Calculated properties

ωB97M-V/SMD//B3LYP-D4 run on the first intermediate in the aqueous cleavage of the Ga-O bond of [Ga(OH)3-OSi(OH)3]⁻ (a cluster model of a silicate of Ga) by HF with H3O⁺, 3 further explicit waters, etchant at 1 mol/L, its parts already together, a path on which the metal first binds the new group; at this point: with the bond whole and a new group other than water on the metal finished: Ga-O Wiberg bond order (bond to the leaving group) = 0.60, intrinsic atomic orbital charge on the central Ga = 1.38 e, intrinsic atomic orbital charge on the leaving O = -1.02 e, Ga-F Wiberg bond order (new bond) = 0.56
HSE06 run on InGaZnO4 [P2/m, monoclinic], missing Zn atom (v_{Zn}), Ga and Zn ordered in rows, charge +1, spin 1/2, about C1 symmetry, nucleus: Zn with 5 O at 1.95 to 2.21 Å, 2.87 Å from the atom with the most spin (remark: the state is in doubt) finished: quadrupole coupling eQVzz/h of ⁶⁷Zn = 30.3 MHz, field-gradient asymmetry η = 0.25, net spin on the atom (in its Voronoi cell) = 0.011 electrons, net p spin on the atom (in its PAW sphere) = 0.003 electrons, net d spin on the atom (in its PAW sphere) = 0.007 electrons